Calculated properties

HSE06 run on NbSe₅TeTi₂ (Cm) (remark: doubtful: it includes the strain energy of another functional's geometry) finished: formation energy referenced to the C2/m phases of NbTi₂Te₆ and NbTi₂Se₆ = 3.852 meV atom⁻¹